Simulation summary

Q: What does HSE06 on r2SCAN+rVV10 geometries give for silicon-doped HfO2 in the polar Pca2_1 phase, Si on 6.25% of cation sites (0 GPa, one Hf30Si2O64 quasirandom supercell, spatially uniform +P to −P switching, tetragonal pathway) (remark: the tetragonal structure is distorted)?
A: The theoretical band gap (at the transition state) is 6.04 eV.

Q: What does r2SCAN+rVV10 give for one V atom on free-standing graphene with a six-atom hole (one ring) whose 6 rim atoms each carry one H (where it lands, in a periodic sheet of 72 atoms)?
A: The φ on the metal-atom side is 3.59 eV.

Task: estimate the PBEsol ΔSCF on r2SCAN+rVV10 geometries result for a C atom (bonded to 3 H and C; one of 8 alike) of intact adsorbed Hf(OiPr)4 on hydroxylated α-Al2O3(0001) surface with 15.3 bridging OH groups per nm² (coverage 0.73 × 10¹⁴ cm⁻²) (remark: not checked against measurements).
Answer: core-level C 1s binding-energy shift (relative to C bonded to 3 H and C in gaseous Hf(OiPr)4) -0.87 eV

Q: What does r2SCAN-D4//ωB97X-D3(BJ) give for the gas-phase electron-impact dissociative ionization e + WO2Cl → WOCl⁺ + O + 2e (remark: not checked against measurements)?
A: The thermodynamic threshold energy at 0 K is 15.80 eV.

Q: What does PBE0-D3(BJ) give for gaseous Ru(dmap)3 (dmap: 1-dimethylamino-2-propoxo)?
A: The shortest Ru-O bond length (center to ligand) is 1.952 Å, the upper end of the range of central Ru to ligand O distances is 2.022 Å, the shortest Ru-N bond length (center to ligand) is 2.188 Å, the upper end of the range of central Ru to ligand N distances is 2.300 Å, the IAO atomic charge at the Ru centre is 1.06 e and the q_Bader(Ru), central atom is 1.43 e.

Q: What does DD-r2SCAN + one-dimensional multiphonon theory with HSE06 coupling give for the Y_Si defect in alpha-quartz SiO2 (No. 154) (net magnetization 1 μB (q = 0), 0 μB (q = -1)) (remark: it has rearranged away from the named sites; one vibration describes it poorly; from an extrapolated curve; other routes probably dominate; near or past the s-wave limit, so it only shows fast capture; such values missed their lab check badly, and real capture can be far faster)?
A: The direct nonradiative multiphonon hole capture cross section at T = 300 K, initial charge state -1 is 2e-19 cm².

Q: What does optB88-vdW//rev-vdW-DF2 give for the reaction Ru(cymene)* → Ru(cyclo[C(CH(CH2)(CH3))CHCHC(CH3)CHCH])* + H* on Ru(10-15) (cymene: p-cymene) (remark: this method puts whole depositions too far uphill)?
A: The ΔEr (each adsorbed species calculated separately) is -0.36 eV.

Task: estimate the r2SCAN ΔSCF on r2SCAN+rVV10 geometries result for a C atom (in C8H10O2Ru; bonded to 2 H, C and Ru; one of 2 alike) of the adsorbed product of the step Ru(dmbd)(CO)3 → Ru(dmbd)(CO)2* + CO* (dmbd = 2,3-dimethylbutadiene) on bare TiN (100) substrate (coverage 0.86 × 10¹⁴ cm⁻²) (remark: its lab check passed, but had no case like this; the product may have lower forms; the hole is probably overscreened in this small cell; a charge-transfer final state, so the main line may lie higher).
Answer: EB(C 1s) (EF = 0, calibrated to one experimental line) 283.95 eV

Task: estimate the PBE0-D3(BJ) result for the gas-phase reaction AsH3 + HF → AsH2F + H2.
Answer: reaction enthalpy at 298 K 30.2 kJ/mol and reaction entropy at 298 K and 1 bar -9 J/(mol K)

Task: estimate the LAK ΔSCF on r2SCAN geometries result for an In atom (neighbours O at 2.13, 2.22, 2.24, 2.27 and 2.48 Å; H at 1.74 Å; nearest metal Zn at 3.16 Å; 1.74 Å from the defect) at interstitial H (charge -1; as H on metal; nearest metals In at 1.7 Å, In at 3.1 Å, In at 3.3 Å, Ga at 3.6 Å and Zn at 3.7 Å) in In-Ga-Zn oxide (amorphous, 3:1:2 metal atomic ratio) (remark: not checked against measurements; a learned potential made the glass; usually not the lowest form at this charge; without the cell's charged background, about 0.2 eV higher per unit of positive charge).
Answer: In 3d binding energy relative to the average for indium in the defect-free film -0.21 eV

Task: estimate the RPBE//rev-vdW-DF2 result for Al(CH3) overlayer on CoAl(110) with both Al and Co exposed (slab cell with a surface area of 0.91 nm²) (remark: not checked against measurements; at best metastable in rev-vdW-DF2; a forced packing, past saturation).
Answer: ΔEf per adsorbate at 11.0 nm^-2 vs. Al(s), CH4(g), H2(g), mean 0.62 eV

Task: estimate the rev-vdW-DF2//r2SCAN+rVV10 result for the reaction SiH3CH3(g) → SiH2CH3* + H* (dissociative adsorption; SiH2CH3 goes to the Si rest atom and H to the Si adatom) at an adatom and the nearest rest atom (bare Si and bare Si) on clean Si(111)-2×2 adatom surface (in-plane supercell area 1.54 nm²) (remark: r2SCAN+rVV10 missed its lab check on barriers).
Answer: transition-state energy relative to the adsorbed state 0.77 eV, ETS − E(separated reactants) 0.43 eV, reverse reaction barrier 2.21 eV and overall activation energy, largest rise from any state to a later one 0.77 eV

Task: estimate the ωB97X-D3(BJ) result for gaseous AuS⁺ (triplet, cation of: gold monosulfide).
Answer: internuclear separation R(Au–S) 2.189 Å

Q: What does HSE06 hybrid DFT give for a vacancy of Ti in free-standing monolayer TiS3 (remark: the same atoms are lower as another defect; not checked against measurements)?
A: The ΔHf for q = 0 with hcp Ti as the reservoir is 6.57 eV, the formation energy of the neutral defect under Ti-rich conditions is 6.57 eV and the formation energy of the neutral defect under S-rich conditions is 2.08 eV.

Q: What does r2SCAN meta-GGA give for an In atom (bonded to 5 O at 2.07 to 2.32 Å) (the lower in coupling of 2 such) in amorphous In-Ga-O with In:Ga = 3:1 (quenched, defect-free, sample ID 4) (remark: such values missed their lab check, which had only other elements; a learned potential made the glass)?
A: The ¹¹⁵In NQCC (C_Q) is -208 MHz and the EFG asymmetry parameter η is 0.61.

Q: What does binary-encounter-Bethe (BEB) theory on Hartree-Fock orbitals with an ωB97M-V threshold give for gaseous InH(OH)2 (name: hydridodihydroxoindium) (remark: not checked against measurements)?
A: The total electron impact ionisation cross-section at 100 eV is 7.77 Å², the total electron impact ionisation cross-section at 200 eV is 6.74 Å², the total electron impact ionisation cross-section at 500 eV is 4.30 Å² and the total electron impact ionisation cross-section at 1000 eV is 2.71 Å².